First-principles data

| Compound | Space group | System | Method | Result |
|---|---|---|---|---|
| intermetallic Co3Pt2Pd | P4/mmm, tetragonal | -1.6% [110] uniaxial strain | SevenNet-l3i5 (machine-learned potential) | volume 13.5 Å³ per atom |
| manganese cobalt arsenide (MnCoAs) | Pmm2, orthorhombic | - | GGA-PBE | density of states within about 0.2 eV of the Fermi level 0.623 states/eV per atom; spin polarisation near the Fermi level -47.93 %; largest spin moment on one atom 2.635 μB |
| Li2BiNbO6 | R-3 | - | r²SCAN | elastic constant C13 98.71 GPa; elastic constant C33 227.7 GPa; elastic constant C44 98.90 GPa; Poisson's ratio (Hill average) 0.242; longitudinal speed of sound in a polycrystal 6.372 km/s; transverse speed of sound in a polycrystal 3.716 km/s |
| titanium niobium germanide (TiNbGe2) | Cmmm, orthorhombic | - | LDA | density of states within about 0.2 eV of the Fermi level 0.543 states/eV per atom |